crystal, space group, case, theory, remark, result
TaC (tantalum carbide), #225, "Ti_Ta center, rich limits set by the pure elements or spontaneous vacancies, ignoring other compounds", optB86b-vdW on r2SCAN geometries, not checked against measurements, "solution energy (Ta-rich, Ti from bulk Ti) -1.79 eV; solution energy (C-rich, Ti from bulk Ti) -2.39 eV"
Ta₄N₃, #139, "Mo_Ta center, an ordered alloy, the lowest of the inequivalent sites, rich limits set by the pure elements or spontaneous vacancies, ignoring other compounds", optB86b-vdW on r2SCAN geometries, not checked against measurements, "solution energy (Ta-rich, Mo from bulk Mo) 0.73 eV; solution energy (N-rich, Mo from bulk Mo) -0.07 eV"
single interstitial Zn atom in a-CaMgSi₂O₆, -, "charge 0, mean over cells' lowest sites", HSE06 on r2SCAN geometries, not checked against measurements; a learned potential made the glass, solution energy (against a free Zn atom) 0.90 eV
an extra Zn atom in amorphous InGaZnO4, -, "charge +2, Fermi level at mid-gap, mean over cells' lowest sites", r2SCAN+rVV10 on r2SCAN geometries, not checked against measurements; a learned potential made the glass, solution energy (against bulk Zn) -2.74 eV; solution energy (against a free Zn atom) -4.43 eV
CuAl₂ (copper dialuminide), #140, "Hᵢ center, most stable site, H taken from H2 gas", PBEsol on rescaled r2SCAN geometries, not checked against measurements, solution energy (without zero-point energy) 0.32 eV; solution energy (with zero-point energy from r2SCAN) 0.38 eV
WSi₂ (tungsten disilicide), #139, "Au_W center, rich limits set by the pure elements or spontaneous vacancies, ignoring other compounds", DFT (r2SCAN), not checked against measurements; may not be converged with the cell's size, "solution energy (W-rich, Au from bulk Au) 4.18 eV; solution energy (Si-rich, Au from bulk Au) 3.25 eV"
ZrN (zirconium nitride), #225, Ru_N center, DFT (r2SCAN), not checked against measurements, solution energy (against bulk Ru and N2) 7.06 eV
densified non-crystalline SiO₂, -, "one HCl molecule, at one cell's lowest site, centred 3.01 Å from the nearest atom of the undisturbed glass, closest contact H to O 2.04 Å", r2SCAN+rVV10, "not checked against measurements; the glass is a bond-switching model; for the intact gas, which may also react with the glass", "solution energy (from the free gas, negative if bound) -0.28 eV; zero-point correction to the solution energy 0.06 eV"
Mo₂N (dimolybdenum nitride), #141, Si_N center, optB86b-vdW on r2SCAN geometries, "not checked against measurements; the host's order may not be its lowest; the perfect host can distort, which makes this less sure", solution energy (against bulk Si and N2) 4.21 eV
WN (tungsten mononitride), #221, "Hᵢ center, most stable site, H next to 6 W, H taken from H2 gas", PBEsol on rescaled r2SCAN geometries, not checked against measurements, solution energy (without zero-point energy) -0.15 eV; solution energy (with zero-point energy from r2SCAN) -0.14 eV
hydrogenated amorphous silicon nitride (SiN:H) with 20% H (modelled as Si44N62H26), -, "one Ne atom, at one cell's lowest site, centred 2.94 Å from the nearest atom of the undisturbed glass, closest contact Ne to H 2.94 Å", r2SCAN+rVV10, not checked against measurements; the glass is a bond-switching model, "solution energy (from the free gas, negative if bound) -0.14 eV; zero-point correction to the solution energy 0.01 eV"
TiSi₂ (titanium disilicide), #63, "Hᵢ center, most stable site, H next to 2 Si and 2 Ti, H taken from H2 gas", DFT (r2SCAN), not checked against measurements, solution energy (without zero-point energy) 1.13 eV; solution energy (with zero-point energy) 1.19 eV
an extra Ru atom in amorphous TaB2, -, "relaxed from the largest voids, mean over sites", DFT (r2SCAN), not checked against measurements; a learned potential made the glass, solution energy (against bulk Ru) 0.26 eV
single interstitial Cu atom in a-GeSe₂, -, "charge -1, Fermi level at mid-gap, mean over cells' lowest sites", HSE06 on r2SCAN geometries, not checked against measurements; a learned potential made the glass; the guest binds to a flaw of the glass in some cells, solution energy (against a free Cu atom) -3.20 eV
added Ir atom in a-SiCN:H (H content 39 at.%), -, "charge +3, Fermi level at mid-gap, mean over cells' lowest sites", r2SCAN+rVV10 on r2SCAN geometries, not checked against measurements; the glass is a bond-switching model; the glass settled further in some cells, solution energy (against bulk Ir) 7.15 eV; solution energy (against a free Ir atom) -0.43 eV
low-k organosilicate glass (SiCOH) with a 1:3 CH3:Si ratio (Si₃₀C₁₀O₅₅H₃₀ supercell), -, "one CO molecule, at one cell's lowest site, centred 2.58 Å from the nearest atom of the undisturbed glass, closest contact C to H 2.69 Å", r2SCAN+rVV10, not checked against measurements; the glass is a bond-switching model, "solution energy (from the free gas, negative if bound) -0.25 eV; zero-point correction to the solution energy 0.03 eV"
"amorphous SiBCN (hydrogen content 8 at.%, cell composition Si₂₈B₂₄N₅₄C₈H₁₀)", -, "one triplet O2 molecule, at one cell's lowest site, centred 3 Å from the nearest atom of the undisturbed glass, closest contact O to H 2.94 Å", PBE0-D3(BJ) on r2SCAN+rVV10 geometries, not checked against measurements; the glass is a bond-switching model; bonds of the glass change; the search can miss sites where the gas takes an electron or reacts; counted from a lower form of the glass, "solution energy (from the free gas, negative if bound) -0.24 eV"
an extra Ir atom in amorphous ZrB2, -, "relaxed from the largest voids, mean over sites", DFT (r2SCAN), not checked against measurements; a learned potential made the glass, solution energy (against bulk Ir) -0.83 eV
single interstitial Sb atom in a-SiO₂, -, "charge +2, Fermi level at mid-gap, mean over cells' lowest sites", DD-PBE0 on r2SCAN geometries, not checked against measurements; a learned potential made the glass, solution energy (against a free Sb atom) 1.49 eV
TaN (tantalum nitride), #189, "one O atom captured by the Ta monovacancy, the lowest of the inequivalent Ta sites, O next to 3 Ta and 6 N, including the vacancy's formation, O taken from H2O with release of H2, removed Ta referred to the pure element", r2SCAN+rVV10 on rescaled r2SCAN geometries, not checked against measurements, solution energy (without zero-point energy) 3.14 eV; solution energy (with zero-point energy from r2SCAN) 2.95 eV
amorphous phase of AlN, -, "one N2 molecule, at one cell's lowest site, centred 2.49 Å from the nearest atom of the undisturbed glass, closest contact N to Al 2.07 Å", r2SCAN on r2SCAN+rVV10 geometries, "not checked against measurements; a learned potential made the glass; for the intact gas, which may also react with the glass; the gas is partly an ion, which semilocal DFT favours", "solution energy (from the free gas, negative if bound) 1.80 eV"
a-C:H with 36 at.% H (modeled as C₉₆H₅₄), -, "one H2O molecule, at one cell's lowest site, centred 2.38 Å from the nearest atom of the undisturbed glass, closest contact H to H 2.19 Å", rev-vdW-DF2 on r2SCAN+rVV10 geometries, "not checked against measurements; the glass is a bond-switching model; for the intact gas, which may also react with the glass", "solution energy (from the free gas, negative if bound) -0.46 eV"
an extra Ru atom in hydrogenated amorphous silicon carbonitride (SiCN:H) with 39% H, -, "charge -1, Fermi level at mid-gap, mean over cells' lowest sites", DD-PBE0 on r2SCAN geometries, not checked against measurements; the glass is a bond-switching model, solution energy (against a free Ru atom) -2.33 eV
single interstitial Sn atom in a-Al₂O₃, -, "charge +3, Fermi level at mid-gap, mean over cells' lowest sites", DD-PBE0 on r2SCAN geometries, not checked against measurements; a learned potential made the glass, solution energy (against a free Sn atom) -1.30 eV